| Formula | Symmetry | Functional | Density [g/cm³] | Cohesive energy [eV/atom] | States at Fermi level [per eV per atom] |
|---|---|---|---|---|---|
| RuPdP6 | C2/m | r2SCAN | 4.96 | 4.31 | 0.066 |